Q: What does ωB97M-V/C-PCM//B3LYP-D4 with no outer waters give for the aqueous equilibrium [Fe(H2O)6]²⁺ + C10H12N2O8⁴⁻ ⇌ [Fe(C10H12N2O8)]²⁻ + 6 H2O (ligand, in any protonation state: ethylenediaminetetraacetate) (remark: the same calculation in ωB97M-V/SMD missed its lab check)?
A: The decadic logarithm of the complexation constant at 25 °C is 55.6.

Task: estimate the DLPNO-CCSD(T)/CBS//B3LYP-D4 plus ωB97M-V/SMD solvation with no outer waters result for the aqueous equilibrium [Ge(H2O)4]²⁺ + H2PO4⁻ ⇌ [Ge(H2PO4)(H2O)3]⁺ + H2O (ligand, in any protonation state: phosphate) (remark: the same calculation in ωB97M-V/SMD missed its lab check; the method's mean absolute error on like measurements is 9.5 log units).
Answer: decadic logarithm of the complexation constant at 25 °C 12.9